DFT results

* surface-bound C2H5 on the mixed Al/Rh-terminated (110) plane of RhAl, 1.01 nm² surface supercell: rev-vdW-DF2 (remark: at best metastable in rev-vdW-DF2; a forced packing, past saturation) work function at an adsorbate density of 11.9 nm⁻² 3.98 eV, mean Bader charge per adsorbate at 11.9 per nm² -0.42 e
* decomposition of surface-bound Ru(CO)5 to surface-bound Ru(CO)4 and CO on aluminum-terminated RuAl(100): r2SCAN+rVV10//rev-vdW-DF2 (remark: the same calculation in rev-vdW-DF2 missed its lab check) E_a from the adsorbed reactant 0.50 eV, transition-state energy referenced to the vapor-phase reactant -1.81 eV
* NH-terminated TiN(111) (a full NH monolayer on the sites of the next N layer), reaction N-H* + RuO4 → N* and (RuO4·H)*, A = 0.93 nm², P = 10 Pa: transition-state theory on rev-vdW-DF2//r2SCAN+rVV10 (remark: this method missed its lab check on sticking probabilities; a structure isn't fully relaxed; includes a rearrangement of the surface; the product can fall back, so it assumes a further step that takes 1 s) log10(net TOF / s⁻¹) at 150 °C, without competing reactions 0.0, log10(net TOF / s⁻¹) at 250 °C, without competing reactions 0.1, log10(net TOF / s⁻¹) at 350 °C, without competing reactions 0.2, log10(net TOF / s⁻¹) at 450 °C, without competing reactions 0.3
* gallium arsenide (GaAs), B_{Ga}-H_{i}, lowest-energy structure taken separately for each charge: HSE06 min eig(P_ij), elastic dipole tensor, q = +1, E_F − E_VBM = 0 (positive for expansion) -6.0 eV, P_2 (principal elastic dipole components ordered P_1 ≤ P_2 ≤ P_3, positive = expansive), q = +1, E_F = E_VBM -5.9 eV, highest elastic dipole principal value for the defect with charge +1, Fermi level at the top of the valence band (expansion positive) -0.8 eV
* aqueous cleavage of the Si-Si bond of Si(OH)3-SiH2CH3 (a cluster model of carbon-doped silicon) by OH⁻, with 3 extra explicit water molecules and 1 M etchant, via an associative route: r2SCAN-D4/SMD//B3LYP-D4 (remark: this method missed its lab check; B3LYP-D4 and ωB97M-V disagree, so the saddle may be misplaced) ΔG‡ at 25 °C (maximum rise in G from the reactants or any prior minimum) 58.4 kJ mol⁻¹, base-10 logarithm of the per-bond Eyring rate in s⁻¹ at 25 °C and an etchant concentration of 1 mol L⁻¹ 2.6
* rhombohedral BaTiO3 in R3m, rhombohedral, Cl_{O}, using elemental reference phases for the atomic chemical potentials: r2SCAN with HSE06 band edges (remark: not checked against measurements) energy of defect formation with the Fermi level at the gap centre 2.02 eV, favoured charge state with the Fermi energy at the middle of the band gap 1 e
* Mg and Si co-doped wurtzite GaN (4.17% and 4.17% of cation sites, respectively), no applied stress, one SQS realization with cell contents Ga44Mg2Si2N48, uniformly poled (one domain): PBEsol (remark: not checked against measurements) stiffness matrix element C11 339 GPa, stiffness matrix element C12 127 GPa, stiffness matrix element C13 93 GPa, stiffness matrix element C33 374 GPa, stiffness matrix element C44 91 GPa
* gaseous SnF, name: tin monofluoride: ωB97M-V//ωB97X-D3(BJ) ΔE for cation relaxation from the neutral equilibrium structure -0.06 eV, ΔE_relax (anion, neutral geometry → anion geometry) -0.07 eV
* Cu at the Σ3 (112)[1-10] symmetric tilt grain boundary in fcc Ir, substituting for Ir, 5.52 solute atoms per nm²: PBEsol + SOC + Landauer transport (remark: the same calculation in r2SCAN missed its lab check on pure metals' clean boundaries; may not be converged) increase in resistance-area product over the clean boundary 0.265 fΩ m², area-specific resistance 0.867 fΩ m², ⟨R⟩, average electron reflection probability 62.3 %, Landauer conductance per unit area 0.7184 ×10¹⁵ S/m²
* Hf0.5Zr0.5O2:La,F (P21/c monoclinic) with 12.5% cation-site La and 6.25% anion-site F, zero pressure, one Hf14Zr14La4O60F4 SQS: r2SCAN (remark: not checked against measurements) energy referenced to the polar Pca21 structure -29.3 meV per formula unit
* Mn(NH3)2(OH)(H2O)2⁺ (aq), trigonal bipyramidal, sextet: B3LYP-D4/C-PCM with no outer waters highest ν_harm 3836 cm⁻¹
* Ru(0001) surface with a 1/4 ML p(2×2) oxygen adlayer in hcp hollow sites, surface Ru atom (bonded to O and 9 Ru, and to O of the adsorbate; 1.1 Å below the adsorbate-free surface's top heavy atom; one of 6 alike) beside intact adsorbed RuO4, surface coverage 0.99 nm⁻²: r2SCAN on r2SCAN+rVV10 geometries (remark: partly dissociated, with a bond stretched by over 18%; at best metastable, as a reacted form is lower) Ru Bader charge (ground state) 0.42 e, Bader atomic charge q(Ru) in the core-hole final state, hole charge counted 0.09 e, spread of the Ru 3d5/2 initial-state shifts across like atoms (highest minus lowest) 0.11 eV
* reaction [Ni(H2O)6]²⁺ + C3H10N2 ⇌ [Ni(C3H10N2)(H2O)4]²⁺ + 2 H2O in aqueous solution, ligand, in any protonation state: 1,3-diaminopropane: ωB97M-V/SMD//B3LYP-D4 with no outer waters (remark: this method missed its lab check; the method's mean absolute error on like measurements is 8.1 log units) log10 of the association constant at 25 °C 13.5, ΔG° of reaction at 25 °C -77.2 kJ mol⁻¹
* amorphous SiO2 with a surface OH density of 4.1 nm⁻², Zr atom (in C4H12N2Zr; bonded to 2 N, and to 2 O of the surface) of the adsorbed product of the step O-H* + O-Zr(NMe2)3* → (O)2Zr(NMe2)2* + HNMe2 (earlier: Zr(NMe2)4 binds at O-H and loses NMe2 as HNMe2), surface coverage 0.69 nm⁻²: PBEsol ΔSCF on r2SCAN+rVV10 geometries (remark: its lab check passed, but had no case like this; one small patch, and a learned potential made the glass; the surface is metastable, as it has a lower form; its calibration, in a metal, may not carry over; the product may have lower forms; less sure for a transition metal in a compound) E_B(Zr 3d5/2) (adsorbate-free surface E_vac = 0, calibrated to one experimental line) 186.45 eV
* monoclinic Ga2O3, N_{O}-V_{O}, charge +2, spin 1/2, on the O site with 4 Ga at a mean 2.01 Å and the O site with 3 Ga at a mean 1.87 Å, about C1 symmetry, nucleus: Ga with 4 O at 1.85 to 2.08 Å and 1 N at 1.93 Å, 1.93 Å from the atom with the most spin: HSE06 (remark: the isotropic part lacks core polarization) gallium-69 hyperfine parameter along the principal axis of weakest coupling -119 MHz, ⁶⁹Ga principal hyperfine coupling constant (second largest in magnitude) -128 MHz, ⁶⁹Ga A-tensor eigenvalue of largest magnitude -132 MHz
* aqueous-phase scission of the germanium–silicon bond in Ge(SiH3)2(OH)-SiH3 (a molecular model for SiGe) by HF, direct reaction in 1 M etchant without forming an adduct, 3 extra explicit solvent waters: PBE0-D3(BJ)/SMD//B3LYP-D4 (remark: this method missed its lab check; the change with temperature is unreliable; ωB97M-V's barriers for Ge and SiGe are far above those from measured etch rates) base-10 logarithm of the per-bond Eyring rate in s⁻¹ at 80 °C and an etchant concentration of 1 mol L⁻¹ -11.7
* amorphous InGaZnO_x (In/Ga/Zn molar ratio 3/1/2), In atom (bonded to 5 O; to 6 O without the defect; 2.20 Å from the defect) at an O vacancy (charge +2; the missing O was bonded to 3 In; nearest metals In at 2.1 Å, In at 2.2 Å, In at 2.6 Å, In at 2.7 Å and Zn at 3.6 Å): HSE06 on r2SCAN geometries (remark: such values missed their lab check, which had only other elements; a learned potential made the glass) ¹¹⁵In C_Q -345 MHz
* gas-phase dissociative electron attachment e⁻ + WF5(OtBu) → WF4(OtBu) + F⁻: r2SCAN-D4//ωB97X-D3(BJ) (remark: not checked against measurements) thermochemical reaction threshold ΔE(0 K) 2.17 eV
* a shorted capacitor of tetragonal (P4mm) PbZr0.5Ti0.5O3 (001) between NbO2-ended SrNbO3(001) electrodes, 17 cation planes thick, ending in PbO, ordered alloy, cubic perovskite SrNbO3 strained to fit the film, abrupt single-domain model: RPBE on r2SCAN+rVV10 geometries (remark: the same calculation in HSE06 missed its lab check; sensitive to spin; carriers spilled into the film in r2SCAN+rVV10, so barriers and fields reflect a pinned band edge, not the interface) electron Schottky barrier height with polarization pointing away from the interface 0.11 eV, electron Schottky barrier height with polarization pointing toward the interface -0.38 eV, E_F − E_V at the interface that the polarisation points away from 2.39 eV, depth of the valence-band maximum below the electrode Fermi level (P toward the interface) 2.87 eV
* gallium-doped Hf0.5Zr0.5O2 in the polar Pca2_1 phase, Ga on 6.25% of cation sites with compensating V_O on 1.56% of O sites, (001) film, +2% biaxial strain, one Hf15Zr15Ga2O63 SQS: r2SCAN+rVV10 (remark: not checked against measurements) calculated bandgap energy (counting any defect levels) 3.89 eV
* an isolated pair of neutral Nb and Ta atoms, lowest electronic state found, spin-unrestricted: scalar-relativistic LDA (remark: unlike r2SCAN's) net unpaired electron count at an internuclear distance of 1.6 Å 0.00, net unpaired electron count at an internuclear distance of 2 Å 2
* NiSi thermal ALD on Ni/Si-terminated NiSi(111) using sequential pulses of NiCl2(TMEDA), SiCl4 and H2, doses: 10 Pa for 2 s then 100 Pa for 10 s then 100 Pa for 10 s, with 5 s purges, tmeda: tetramethylethylenediamine: a mean-field microkinetic model on optB88-vdW//rev-vdW-DF2 (worse than guessing on published processes) (remark: this model missed its lab check; growth from the precursor alone may be false; the model has no sink for the precursor's carbon, so any that stays limits growth; some by-products' volatility is assumed; no growth of NiSi; that may be false, as this functional puts deposition too far uphill; not yet steady) net Ni deposition per ALD cycle at 100 °C 0.00 atoms/nm², net Si deposition per ALD cycle at 100 °C 0.00 atoms/nm², net Ni deposition per ALD cycle at 300 °C 0.15 atoms/nm², net Si deposition per ALD cycle at 300 °C 0.0060 atoms/nm², net Ni deposition per ALD cycle at 400 °C 0.13 atoms/nm², net Si deposition per ALD cycle at 400 °C 0.026 atoms/nm²
* ordered In0.125Al0.875N in Cm, monoclinic, Ca_{In}, alloy with an ordered atomic arrangement: r2SCAN d_min(Ca–N), q = 0 2.17 Å, magnitude of the Ca displacement from its lattice site for defect charge 0 0.12 Å, d_min(Ca–N), q = -1 2.17 Å, magnitude of the Ca displacement from its lattice site for defect charge -1 0.03 Å
* Nb in Im-3m, cubic, vacancy-mediated migration of Mo, replacing niobium, with a niobium-site vacancy as its partner: PBEsol on r2SCAN geometries (remark: not checked against measurements) migration energy for three-dimensional diffusion 1.24 eV, maximum saddle-point energy of the dopant-moving jumps, with the lowest dopant–vacancy pair as zero 1.24 eV, impurity–vacancy binding energy (positive if attractive) 0.09 eV